First-principles data

According to r²SCAN+rVV10, cubic V3Si (100) grown on α-V3S (100) has an interfacial work of separation of 4.57 J m⁻², a shortest film–substrate distance of 2.24 Å and a contact potential across the interface of 0.192 eV.
At the r²SCAN+rVV10 level, cubic Nb3Pt (110) grown on cubic RuAl (110) shows an interfacial work of separation of 4.91 J m⁻², a shortest film–substrate distance of 2.51 Å and a contact potential across the interface of -0.728 eV.
According to r²SCAN+rVV10 with HSE06 band edges, hexagonal Si3N4 (11-20) deposited on rhombohedral RbLuO2 (0001) has a ΔEv (Si3N4 relative to RbLuO2) of -3.24 eV and a ΔEc (Si3N4 relative to RbLuO2) of -2.62 eV.
According to r²SCAN+rVV10, layered LiNbO2 (0001) grown on B1 MgO (100) has an interfacial work of separation of 0.856 J m⁻², a shortest film–substrate distance of 1.83 Å and an interfacial dipole shift of -0.587 eV.
At the r2SCAN level, Al with Mg in solid solution (600 K) shows a grain-boundary segregation free energy ΔG_seg of -0.319 eV, a segregation energy at the most favorable site of -0.421 eV and a volume increase per atom of solute in solid solution of 5.55 Å3.
According to r²SCAN+rVV10, Fm-3m Ir(110) on I4/mcm Co2B(101) has an interfacial work of separation of 5.54 J m⁻², a shortest film–substrate distance of 2.06 Å and a contact potential across the interface of 0.491 eV.
According to r²SCAN+rVV10, monoclinic La2Si2O7 (100) grown on tetragonal BaTe2 (100) has an interfacial work of separation of 0.467 J m⁻², a shortest film–substrate distance of 2.64 Å and an interfacial dipole shift of -0.929 eV.
According to r²SCAN+rVV10, cubic CaTe (100) grown on trigonal CaMg2Bi2 (01-11), fit 4 has an interfacial work of separation of 0.266 J m⁻², a shortest film–substrate distance of 3.19 Å and an interfacial dipole shift of 0.0481 eV.
At the r²SCAN+rVV10 level, α-Al (111) grown on orthorhombic BeSiN2 (010) shows a shortest film–substrate distance of 1.92 Å and an interfacial dipole shift of 0.211 eV.
According to r²SCAN+rVV10 with HSE06 band edges, cubic NaCl (100) deposited on cubic Ge (110), fit 2 has a ΔEv (NaCl relative to Ge) of -3.25 eV and a ΔEc (NaCl relative to Ge) of 2.76 eV.
According to r²SCAN+rVV10 with HSE06 band edges, cubic CeO2 (110) deposited on orthorhombic GeSe (001) has a ΔEv (CeO2 relative to GeSe) of -1.45 eV and a ΔEc (CeO2 relative to GeSe) of 0.695 eV.
At the r²SCAN+rVV10 level, rhombohedral InF3 (10-14) grown on tetragonal Ba2HfS4 (001) shows an interfacial work of separation of 1.27 J m⁻², a shortest film–substrate distance of 2.44 Å and an interfacial dipole shift of 2.46 eV.
According to r2SCAN, orthorhombic Y2Sn in Pnma, no. 62 has a ΔHf of -0.70 eV/atom.
At the r²SCAN+rVV10 level, Fm-3m PbSe(100) on Fd-3m Ge(100) shows an interfacial work of separation of 0.742 J m⁻², a shortest film–substrate distance of 2.45 Å and an interfacial dipole shift of -0.265 eV.
According to r²SCAN+rVV10 with HSE06 band edges, rhombohedral SrNiF6 (10-10) deposited on cubic Rb2O (100) has a ΔEv (SrNiF6 relative to Rb2O) of -2.88 eV and a ΔEc (SrNiF6 relative to Rb2O) of -1.79 eV.
According to r²SCAN+rVV10, hexagonal BeO (10-10) grown on cubic KCl (100) has an interfacial work of separation of 0.667 J m⁻², a shortest film–substrate distance of 2.46 Å and an interfacial dipole shift of 1.28 eV.